PtS2 [R-3m] by r2SCAN+rVV10 and r2SCAN => wavenumber ν̃ of the most intense IR line 318 cm-1, highest infrared intensity among the vibrational modes 313 km/mol, summed IR intensity ΣI_IR 313 km/mol, highest longitudinal-optic (LO) polar mode frequency 333 cm-1
RhAsP [P2_1/c] by r2SCAN meta-GGA => wavenumber ν̃ of the most intense IR line 326 cm-1, highest infrared intensity among the vibrational modes 409 km/mol, summed IR intensity ΣI_IR 1520 km/mol, highest longitudinal-optic (LO) polar mode frequency 434 cm-1
Sb2Se2S [R3m] by r2SCAN+rVV10 and r2SCAN => wavenumber ν̃ of the most intense IR line 67 cm-1, highest infrared intensity among the vibrational modes 3372 km/mol, summed IR intensity ΣI_IR 5040 km/mol, highest longitudinal-optic (LO) polar mode frequency 260 cm-1
Dy2SnS5 [Pbam] by r2SCAN meta-GGA => wavenumber ν̃ of the most intense IR line 205 cm-1, highest infrared intensity among the vibrational modes 1141 km/mol, summed IR intensity ΣI_IR 4111 km/mol, highest longitudinal-optic (LO) polar mode frequency 351 cm-1